First-principles data

vitreous SiO₂, one NH3 molecule, closest guest–host pair H···O at 2.11 Å, in one cell's bottleneck, bounded by a ring of 10 Si plus 10 O and centred 2.48 Å from the nearest atom of the glass without the guest | transition-state theory on r2SCAN+rVV10 (remark: not checked against measurements; a learned potential made the glass; a lower path may be missing; uncertain by an order of magnitude or more; a real film may be far more permeable) | log10 of that cell's dilute-gas permeability in mol/(m s Pa) at 200 °C: -16.8 | log10 of that cell's dilute-gas permeability in mol/(m s Pa) at 400 °C: -16.3 | log10 of that cell's dilute-gas permeability in mol/(m s Pa) at 900 °C: -15.7